## Fe2Nb4O13 (No. 2)
r2SCAN+U+rVV10 results
net moment: 0.0 μB/atom

## Al3VO7 (C2), (010) surface
r2SCAN results
remark: may be polar
surface energy: 1.3 J/m2

## Fe3B2 (No. 127)
r2SCAN results
largest atomic moment: 2.68 μB
magnetisation: 1.90 T
size of the spin polarisation at Fermi level: 32 %
lead of parallel spins over the best other order: 125 meV per magnetic atom

## AgInO(AsO4) (No. 19)
r2SCAN+rVV10 results
net moment: 0.0 μB/atom

## Mn2AlO2F3 (Cm)
r2SCAN+U results
largest atomic moment: 4.22 μB
magnetisation: 0.00 T
lead of parallel spins over the best other order: -29 meV per magnetic atom

## ZnSn2SiO5 (No. 107)
r2SCAN+rVV10 results
density: 5.92 g/cm³
energy above competing phases: 277 meV/atom
cohesive energy: 4.85 eV/atom

## La3V4Fe3 (No. 129)
r2SCAN results
energy of formation: 0.0 eV/atom

## NbRuWTe6 (P21)
r2SCAN+rVV10 results
density: 8.02 g/cm³
energy above competing phases: 52 meV/atom
cohesive energy: 4.40 eV/atom
states at Fermi level: 0.23 per eV per atom

## Zn2FeScO5 (No. 194)
r2SCAN+U results
volume: 12 Å³/atom

## NiIn3O6 (Pcca)
r2SCAN+U results
remark: the magnetic order is undecided
net moment: 0.1 μB/atom

## K2MnCl6 (No. 225)
HSE06 results
energy of formation: -1.5 eV/atom

## AgCu2SbS4 (No. 121)
r2SCAN results
net moment: 0.0 μB/atom

## LaPtPO (No. 129)
r2SCAN+rVV10 results
volume: 18 Å³/atom

## BaFeSi4O10 (No. 18)
r2SCAN+U results
bulk modulus: 57 GPa
measured: BaFeSi4O10 (gillespite I (tetragonal), P4/ncc): bulk modulus 62 GPa (single crystal, isothermal, static compression)

## Au21C10Se10 (No. 1), no spin
r2SCAN+rVV10 results
density: 11.04 g/cm³
cohesive energy: 4.45 eV/atom
states at Fermi level: 0.185 per eV per atom

## BaTi2PdAs4 (P63/mmc)
r2SCAN results
volume: 21 Å³/atom